Computed values

When ordered Cd₀.₈Hg₀.₂Se₀.₂Te₀.₈(010) surface (Imm2) (d_slab = 11.4 Å) is calculated with HSE12, the computed VBM–CBM gap is 1.77 eV. We ran MS0 on MgBeZnTe₃ (magnesium beryllium zinc telluride) (P3m1) and found that its computed VBM–CBM gap is 2.25 eV. When a (001)-oriented surface of YGe (yttrium germanide) (I4₁/amd) (d_slab = 5.3 Å) is calculated with LDA, the computed VBM–CBM gap is 0.00 eV. Experimentally, bulk YGe (Cmcm) has a band gap of 0 eV (metallic, no gap). When Sc4RuAg3 (P4/mmm) is calculated with SOGGA, the computed VBM–CBM gap is 0.00 eV. When a (110)-oriented surface of Ir-Ni compound Ir₂Ni (Immm) (d_slab = 13.0 Å) is calculated with EV93, the computed VBM–CBM gap is 0.00 eV. When an isolated sheet of Te₂As₂Se (R-3m) (2L) is calculated with HSE03, the computed VBM–CBM gap is 0.96 eV. Experiment gives bulk Te2As2Se (amorphous) an optical gap of 0.83 eV (298 K, photon energy where absorption coefficient is about 8 cm-1, optical transmission). We ran GW (G0W0@r2SCAN) on Al₈P₅BiAs₂ (Pm) and found that its computed VBM–CBM gap is 0.90 eV. When a (110)-oriented surface of Ba-Cd compound BaCd (Pm-3m) (d_slab = 14.7 Å) is calculated with r²SCAN, the computed VBM–CBM gap is 0.00 eV. We ran DD-r2SCANH on Cs₂SnPbBr₆ (cesium tin lead bromide) (P4/m) and found that its computed VBM–CBM gap is 2.28 eV. When CsKAs3 (Fmmm) is calculated with r2SCAN+D4, the computed VBM–CBM gap is 0.46 eV. We ran HSE on Cs₂ZnSnTe₃Se (Cm) and found that its computed VBM–CBM gap is 1.85 eV. When FeNb₂O₆ (iron niobium oxide) (C2/m) is calculated with r²SCAN, the computed VBM–CBM gap is 0.74 eV. When FeNb2O6 (columbite, Pbcn) is measured, the optical gap is 2.08 eV (Fe2+ to Nb5+ charge-transfer transition). We ran HSEsol on a (10-11)-oriented surface of La₂CuAl₆Si₄ (lanthanum copper aluminum silicide) (R-3m) (d_slab = 3.6 Å) and found that its computed VBM–CBM gap is 0.00 eV. When a (110)-oriented surface of KAuC₂ (potassium gold carbide) (P4/mmm) (d_slab = 9.0 Å) is calculated with HSE12, the computed VBM–CBM gap is 3.18 eV. When Sc3Rh (Pnma) is calculated with r2SCAN+SOC, the computed VBM–CBM gap is 0.00 eV. Experiment gives Sc3Rh (phase not stated) a band gap of 0 eV (a metal, no gap). We ran HISS on NbCoP (niobium cobalt phosphide) (Pnma) and found that its computed VBM–CBM gap is 0.00 eV. We ran HISS on a (100)-oriented surface of Au-Ag compound Au₃Ag₅ (I-4m2) (d_slab = 4.1 Å) and found that its computed VBM–CBM gap is 0.00 eV. We ran HSEsol on ordered BaTe₀.₅Se₀.₅S (Pm) and found that its computed VBM–CBM gap is 1.17 eV. When a (110)-oriented surface of Ti-Pd-Cu-In compound TiPdCuIn (F-43m) (d_slab = 6.7 Å) is calculated with HSE, the computed VBM–CBM gap is 0.00 eV. When RuSeTe (P2₁/c) is calculated with HISS+SOC, the computed VBM–CBM gap is 1.63 eV. We ran HSE on the (100) surface of AgInS2 (Pmn21) (4.1 Å film) and found that its computed VBM–CBM gap is 2.59 eV. When bulk AgInS2 (phase not stated) is measured, the band gap is 1.9 eV. We ran HSE on Ti3SiO (Cmcm) and found that its computed VBM–CBM gap is 0.00 eV. When a (100)-oriented surface of Zr-Ni-Sn compound Zr₂Ni₂Sn (P4₂/mnm) (d_slab = 3.5 Å) is calculated with vdW-DF, the computed VBM–CBM gap is 0.00 eV. When ordered Mg₀.₄Zn₀.₆S₀.₂Se₀.₈(010) surface (Cm) (d_slab = 8.1 Å) is calculated with HSE, the computed VBM–CBM gap is 3.35 eV.